Calculated properties

4H-metallic silver (P63/mmc), substitutional Fe (FeAg) (site 1 of 2), substitution level 1/36 by DFT-r2SCAN → electronic density of states near the Fermi level (within about 0.4 eV) 0.309 states/eV per atom, DOS spin polarization near EF -8.82 %, maximum local spin moment 3.184 μB
La4RhPd (P4/mcc), neutral O interstitial, 24-atom cell, from the pure elements by DFT-PBEsol → energy of formation -5.1 eV
ZrPt8(100) (I4/mmm), t_film = 8.4 Å by DFT-r2SCAN (remark: doubtful) → electronic density of states near the Fermi level (within about 0.2 eV) 1.115 states/eV per atom
full-Heusler MnCo2Al(110), t_film = 6.0 Å by DFT-HSE06 (remark: doubtful) → vacuum work function 4.5 eV
Sn2SSeTe2 (C2/m) by DFT-r2SCAN → unit cell dimension a 13.74 Å, lattice parameter b 7.692 Å, length of lattice vector c 8.351 Å
FeNiPt (Cmcm) by DFT-r2SCAN → V/N 13 Å³ per atom
Pd2Zn5, (100) film, about 13 Å thick, with Mg for the outermost Zn by DFT-HSE06 → vacuum work function 4.0 eV
TaIr (I41/amd) by vdW-DF-cx → electronic density of states near the Fermi level (within about 0.4 eV) 0.600 states/eV per atom